Calculated properties

KNaTlPO4 (space group I-4) / GGA-PBEsol (remark: doubtful: the cell and its end members may not have kept one structure) / energy of mixing from Na2TlPO4 and K2TlPO4 in the I-42m structure: -5.009 meV/atom